With PBEsol, we obtain for rhombohedral ordered SnS$_{0.25}$Te$_{0.75}$ [#166] (remark: without LO-TO splitting) a top optical phonon of 184 cm-1.

With rSCAN, we obtain for hexagonal LaIrPt [#187] (in the unit cell of LaIrNi) a density of states within about 0.2 eV of the Fermi level of 0.430 states/eV per atom and a mean Fermi velocity of 2.701 10⁵ m/s.

With WC, we obtain for rhombohedral CdSnSeTe [#160] a hole mass (harmonic mean over directions) of 0.307 m_e.

Calculations on trigonal Cs$_3$NaMoWO$_8$ [#156] (ε$_{biax}$ = -1% in the (0001) plane) with r2SCAN yield a static permittivity of 7.6.